Crystal & Symmetry & Method & Magnetic moment [Bohr magnetons per atom] \\
\hline
elpasolite CLYC & - & PBE & 0.00 \\
Ba2OIBr & Ima2, #46 & r2SCAN+rVV10 & 0.00 \\
CuVI3 & P63/m & r²SCAN & 0.00 \\
BaNiN & P4$_2$/mmc & r2SCAN+rVV10 & 0.00 \\
LiRhBi3 & I23 & r2SCAN+D4 & 0.00 \\
Nowotny–Juza lithium zinc phosphide & - & r2SCAN+rVV10 & 0.00 \\
Mn$_4$NBr$_5$ & P$\bar{3}$m1 & r2SCAN+U+rVV10 & 0.00 \\
RbHgCl$_3$ & C2/m & r2SCAN+rVV10 & 0.00 \\